According to LDA, a sheet of Sn4Se3S5 (remark: doubtful) has an ionization energy of 6.36 eV. At the LDA level, neutral $\mathrm{V_{Sb}}$ in a sheet of ClSbTe (36-atom cell) (remark: doubtful) shows an ionization energy of 5.45 eV. At the rVV10 level, a sheet of ScSeCl (space group Pmmn) (2 layers) shows an ionization energy of 6.15 eV. According to LDA, the (11-20) facet of CdMgTe$_{4}$Zn$_{2}$ (space group #160) (8.8 Å film) has an ionization energy of 5.50 eV. According to HSE06, the (11-20) surface of CuIrS2 (space group R-3m) (14.3 Å film) has an ionization energy of 5.76 eV. According to r2SCAN+rVV10, the (010) facet of S$_{5}$SeSr$_{6}$ (space group #12) (19.1 Å film) has an ionization energy of 4.23 eV. At the r²SCAN level, a sheet of Bi$_{2}$OS$_{2}$ shows an ionization energy of 5.52 eV. According to HISS, the (100) facet of Be$_{2}$O$_{7}$SiY$_{2}$ (space group #113) (3.6 Å film) has an ionization energy of 7.75 eV. According to r²SCAN, the (110) facet of Br$_{6}$K$_{2}$Ru (space group #12) (11.7 Å film) has an ionization energy of 5.86 eV. According to rev-vdW-DF2, a sheet of Ga$_{2}$In$_{2}$S$_{3}$Se (space group #8) (2 layers) (remark: doubtful) has an ionization energy of 6.21 eV. At the HSE06 level, the (010) facet of ClHNiO (space group #160) (4.9 Å film) shows an ionization energy of 7.35 eV. According to EV93, the (001) facet of Cd$_{3}$Cl$_{2}$O$_{2}$ (space group #14) (8.9 Å film) has an ionization energy of 5.93 eV. At the rev-vdW-DF2 level, a sheet of AsSSi (space group #2) (1 layer) shows an ionization energy of 5.82 eV. At the LDA level, the (101) surface of TlSe-type TlInTe2 (space group I4/mcm) (8.1 Å film) shows an ionization energy of 4.95 eV. At the r²SCAN level, the (100) facet of RuSeSn (space group #14) (11.8 Å film) shows an ionization energy of 4.02 eV. At the GGA-PBEsol level, the (001) facet of rock-salt PbPo (6.6 Å film) shows an ionization energy of 4.36 eV. According to rVV10, a sheet of Cl$_{2}$NbSe$_{2}$ (space group #2) (1 layer) has an ionization energy of 5.40 eV. At the r²SCAN level, the (100) surface of In2GaAsSb2 (space group I-4m2) (11.0 Å film) shows an ionization energy of 4.72 eV. According to r2SCAN+SOC, the (010) facet of Ag$_{2}$HgSe$_{3}$SiTe (space group #8) (12.5 Å film) has an ionization energy of 5.72 eV. At the r2SCAN+rVV10 level, a sheet of Hf$_{4}$S$_{5}$Se$_{5}$Zr (space group #8) (1 layer) (remark: doubtful) shows an ionization energy of 6.09 eV. At the TASK level, a sheet of Te$_{2}$W (space group #187) (1 layer) shows an ionization energy of 4.56 eV. At the HSE12s+SOC level, the (010) facet of Al$_{2}$GaP$_{2}$Sb (space group #8) (4.0 Å film) shows an ionization energy of 6.05 eV. At the r²SCAN level, the (010) facet of Cd$_{4}$MgSe$_{2}$Te$_{3}$ (space group #8) (8.9 Å film) shows an ionization energy of 5.84 eV. According to TASK, the (11-20) facet of Ca$_{4}$MgTe$_{5}$ (space group #166) (4.4 Å film) has an ionization energy of 4.99 eV. According to r2SCAN+rVV10, the (110) surface of FrInO2 (space group I-42d) (15.7 Å film) has an ionization energy of 4.70 eV. According to GGA-PBEsol, the (010) facet of alpha-La$_{2}$O$_{6}$W (8.8 Å film) has an ionization energy of 6.45 eV. According to GGA-PBEsol, a (001) film of ScSe$_{2}$ (about 10 Å thick, with Te for the outermost Se) has an ionization energy of 4.30 eV. At the r2SCAN+D3(BJ)-ATM level, the (100) surface of Cd4HgTe5 (space group I-4m2) (4.6 Å film) shows an ionization energy of 5.51 eV. At the HISS level, $\mathrm{Mo_{W}}$ (6-fold site) in a sheet of STeW (1 in 12) shows an ionization energy of 5.48 eV. At the HSE06 level, a (110) film of IO$_{2}$PbSb (about 11 Å thick (on the ordered crystal's own axes)) shows an ionization energy of 6.43 eV. At the HISS level, the (11-20) facet of alpha-O$_{4}$SrU (5.8 Å film) shows an ionization energy of 5.97 eV. According to HSE06, the (100) surface of Li2BaAs2 (space group I4/mmm) (9.0 Å film) has an ionization energy of 3.09 eV.